First-principles data

[LAK on r2SCAN geometries] InGaZnO4 in a low-density amorphous state at 5.24 g/cm³, H atom (neighbours Zn at 1.68 Å (which has 4 O), Zn at 1.75 Å (3 O); nearest O at 2.50 and 2.62 Å) at interstitial H (charge -1; as H on metal; nearest metals Zn at 1.7 Å, Zn at 1.8 Å, Zn at 2.9 Å, In at 3.0 Å and Ga at 3.6 Å) (remark: such values missed their lab check, which had only other elements; a learned potential made the glass; usually not the lowest form at this charge; includes a lasting rearrangement of the glass): ²H quadrupolar coupling constant (C_Q) = -0.038 MHz, asymmetry parameter η of the electric field gradient tensor = 0.68
[LAK on r2SCAN geometries] amorphous In-Ga-Zn-O (In:Ga:Zn = 2:1:1), H atom (of a hydroxyl; nearest O at 0.979 and 1.69 Å; its O has Zn at 1.91 Å (which has 4 O), Zn at 2.00 Å (3 O)) at interstitial H (charge -1; as a hydroxyl; nearest metals Zn at 2.5 Å, Zn at 2.6 Å, In at 2.6 Å, In at 2.8 Å and Ga at 2.8 Å) (remark: such values missed their lab check, which had only other elements; a learned potential made the glass; metals trap two of the electrons, and in HSE06 such forms are almost never as stable as charge +1; includes a lasting rearrangement of the glass): ²H quadrupolar coupling constant (C_Q) = 0.236 MHz, asymmetry parameter η of the electric field gradient tensor = 0.08
[DFT-r2SCAN] amorphous In-Ga-Zn-O (In:Ga:Zn = 1:3:6), H atom (of a hydroxyl; nearest O at 1.028 and 1.52 Å; its O has Zn at 2.04 Å (which has 5 O), Zn at 2.09 Å (4 O), In at 2.15 Å (6 O)) at interstitial H (charge +1; as a hydroxyl; nearest metals Zn at 2.5 Å, Zn at 2.7 Å, In at 2.7 Å, Zn at 2.7 Å and Ga at 2.8 Å) (remark: such values missed their lab check, which had only other elements; a learned potential made the glass; includes a lasting rearrangement of the glass): ²H quadrupolar coupling constant (C_Q) = 0.138 MHz, asymmetry parameter η of the electric field gradient tensor = 0.08
[LAK on r2SCAN geometries] amorphous In-Ga-Zn-O (In:Ga:Zn = 1:3:2), H atom (neighbours Ga at 1.68 Å (which has 3 O), Ga at 1.89 Å (4 O); nearest O at 2.67 and 2.71 Å) at an O vacancy holding one H (charge -1; as H on metal; the missing O was bonded to 1 In and 2 Ga; nearest metals Ga at 1.8 Å, Ga at 2.0 Å, Ga at 2.8 Å, In at 3.0 Å and Zn at 3.3 Å) (remark: such values missed their lab check, which had only other elements; a learned potential made the glass; metals trap two of the electrons, and in HSE06 such forms are almost never as stable as charge +1; includes a lasting rearrangement of the glass): ²H quadrupolar coupling constant (C_Q) = 0.073 MHz, asymmetry parameter η of the electric field gradient tensor = 0.18
[DFT-r2SCAN] amorphous In-Ga-Zn-O (In:Ga:Zn = 2:1:2), H atom (neighbours Zn at 1.60 Å (which has 3 O), In at 2.31 Å (5 O), In at 2.32 Å (4 O); nearest O at 2.73 and 2.80 Å) at an O vacancy holding one H (charge -1; as H on metal; the missing O was bonded to 2 In, 1 Ga and 1 Zn; nearest metals Zn at 1.9 Å, In at 2.0 Å, In at 2.5 Å, Ga at 2.6 Å and Zn at 3.2 Å) (remark: such values missed their lab check, which had only other elements; a learned potential made the glass; metals trap two of the electrons, and in HSE06 such forms are almost never as stable as charge +1): ²H quadrupolar coupling constant (C_Q) = 0.061 MHz, asymmetry parameter η of the electric field gradient tensor = 0.26
[DFT-r2SCAN] amorphous In-Ga-Zn-O (In:Ga:Zn = 10:1:1), H atom (neighbours In at 1.76 Å (which has 4 O), In at 2.13 Å (5 O); nearest O at 2.84 and 2.86 Å) at interstitial H (charge -1; as H on metal; nearest metals In at 1.8 Å, In at 2.1 Å, Ga at 2.9 Å, In at 3.6 Å and In at 3.7 Å) (remark: such values missed their lab check, which had only other elements; a learned potential made the glass; usually not the lowest form at this charge): ²H quadrupolar coupling constant (C_Q) = 0.056 MHz, asymmetry parameter η of the electric field gradient tensor = 0.35
[LAK on r2SCAN geometries] amorphous In-Ga-Zn-O (In:Ga:Zn = 3:1:2), H atom (neighbours In at 1.78 Å (which has 5 O), Ga at 2.16 Å (4 O); nearest O at 2.35 and 2.54 Å) at interstitial H (charge -1; as H on metal; nearest metals In at 1.8 Å, Ga at 2.2 Å, Zn at 2.3 Å, In at 3.1 Å and In at 3.3 Å) (remark: such values missed their lab check, which had only other elements; a learned potential made the glass; usually not the lowest form at this charge): ²H quadrupolar coupling constant (C_Q) = 0.063 MHz, asymmetry parameter η of the electric field gradient tensor = 0.12
[LAK on r2SCAN geometries] a-InZnO (In:Zn = 1:2), H atom (of a hydroxyl; nearest O at 0.973 and 2.33 Å; its O has Zn at 1.98 Å (which has 4 O), Zn at 2.12 Å (4 O), In at 2.57 Å (6 O)) at interstitial H (charge -1; as a hydroxyl; nearest metals Zn at 2.5 Å, Zn at 2.5 Å, Zn at 2.7 Å, In at 2.9 Å and Zn at 3.1 Å) (remark: such values missed their lab check, which had only other elements; a learned potential made the glass; it may ionize in a larger cell; metals trap two of the electrons, and in HSE06 such forms are almost never as stable as charge +1; includes a lasting rearrangement of the glass): ²H quadrupolar coupling constant (C_Q) = 0.281 MHz, asymmetry parameter η of the electric field gradient tensor = 0.03
[HSE06 on r2SCAN geometries] amorphous In-Ga-Zn oxide (In:Ga:Zn = 1:1:4), H atom (neighbours Zn at 1.65 Å (which has 3 O), Zn at 1.87 Å (4 O); nearest O at 2.53 and 2.72 Å) at interstitial H (charge -1; as H on metal; nearest metals Zn at 1.6 Å, Zn at 1.9 Å, Zn at 2.6 Å, Zn at 2.8 Å and Zn at 2.9 Å) (remark: such values missed their lab check, which had only other elements; a learned potential made the glass; usually not the lowest form at this charge; includes a lasting rearrangement of the glass): ²H quadrupolar coupling constant (C_Q) = 0.057 MHz, asymmetry parameter η of the electric field gradient tensor = 0.29
[LAK on r2SCAN geometries] a-Ga2O3, H atom (of a hydroxyl; nearest O at 0.979 and 1.99 Å; its O has Ga at 1.96 Å (which has 4 O), Ga at 2.15 Å (6 O), Ga at 2.25 Å (5 O)) at interstitial H (charge +1; as a hydroxyl; nearest metals Ga at 2.5 Å, Ga at 2.7 Å, Ga at 2.8 Å, Ga at 2.8 Å and Ga at 2.8 Å) (remark: such values missed their lab check, which had only other elements; a learned potential made the glass): ²H quadrupolar coupling constant (C_Q) = 0.254 MHz, asymmetry parameter η of the electric field gradient tensor = 0.03
[LAK on r2SCAN geometries] a-GaZnO (Ga:Zn = 5:1), H atom (neighbours Ga at 1.55 Å (which has 3 O); nearest O at 2.60 and 2.72 Å) at an O vacancy holding one H (charge +1; as H on metal; the missing O was bonded to 3 Ga; nearest metals Ga at 2.0 Å, Ga at 2.4 Å, Ga at 2.5 Å, Ga at 3.1 Å and Zn at 3.5 Å) (remark: such values missed their lab check, which had only other elements; a learned potential made the glass): ²H quadrupolar coupling constant (C_Q) = 0.083 MHz, asymmetry parameter η of the electric field gradient tensor = 0.10
[LAK on r2SCAN geometries] a-InGaO (In:Ga = 3:1), H atom (of a hydroxyl; nearest O at 0.967 and 2.02 Å; its O has In at 2.15 Å (which has 6 O), In at 2.27 Å (5 O)) at interstitial H (charge -1; as a hydroxyl; nearest metals In at 2.5 Å, In at 2.7 Å, In at 2.7 Å, In at 2.7 Å and In at 2.8 Å) (remark: such values missed their lab check, which had only other elements; a learned potential made the glass; it may ionize in a larger cell; metals trap two of the electrons, and in HSE06 such forms are almost never as stable as charge +1): ²H quadrupolar coupling constant (C_Q) = 0.292 MHz, asymmetry parameter η of the electric field gradient tensor = 0.07